Computed values

Within HSE06, K4ZnO2S (space group Cmmm) is found to have a calculated energy band gap of 3.02 eV.
Within r2SCAN+rVV10, BaCa3OCl6 (space group #186) is found to have a volume per atom of 23.3 A^3/atom.
SrCuSi (space group #187) was studied in r²SCAN, where its ρ equals 4.39 g/cm3, its signed distance to the hull of all other phases (positive above) equals 26 meV atom⁻¹, its cohesive energy per atom equals 3.83 eV/atom and its DOS at the Fermi level equals 0.50 per eV per atom.
TlPb3 (space group #221) was studied in linear response in PBEsol, where its electron-phonon coupling parameter λel-ph equals 1.06.
Within r²SCAN, Li2BaW2O8 (space group #147) is found to have a high-frequency dielectric constant ε∞ of 2.65, a min. optical phonon freq. (Γ point) of 52 1/cm and a maximum phonon frequency ω_max at Γ (with NAC) of 1026 1/cm.
Within r2SCAN+rVV10, ZnWN2 (space group #160) is found to have a mh* along the heaviest direction of 0.56 m₀, an energy separation to the next band at the valence band maximum of 3.00 eV, a smallest vertical gap to the next band up among states near the conduction band edge of 2.01 eV, a minimum splitting between the top two valence bands near the VBM of 3.00 eV and a limited electron density-of-states effective mass of 1.80 m₀.
elpasolite Cs2LiLaBr6 (space group Fm-3m) was studied in r2SCAN+rVV10, where its ΔEf equals -2.11 eV/atom.
Within r2SCAN+rVV10, AgCd2AlTe4 (space group #121) is found to have a ρ of 5.58 g/cm3, a signed distance to the hull of all other phases (positive above) of 1 meV atom⁻¹ and a cohesive energy per atom of 2.90 eV/atom.